Within r2SCAN+U, CdNi3F8 (space group R-3) is found to have a volume of 11.0 Å^3/atom.
tetragonal TiIrVO6 (space group P-42_1m) was studied in DFT-r2SCAN, where its net magnetization equals 0.00 Bohr magnetons per atom.
Ba2Y2O5 (space group Ima2) was studied in DFT-r2SCAN, where its density equals 5.29 g/cc, its formation energy with respect to competing phases equals 53 meV atom⁻¹ and its cohesive energy (E_coh) equals 6.30 eV per atom.
hexagonal Sc3Al (space group P6_3/mmc) (element: Al) was studied in DFT-r2SCAN, where its surface energy γ of the lowest-energy face in its most stable termination equals 1.33 J/m², its work function Φ for the most stable facet and termination equals 3.78 eV and its proportion of aluminum on the lowest-energy crystal face as viewed from above equals 24 %.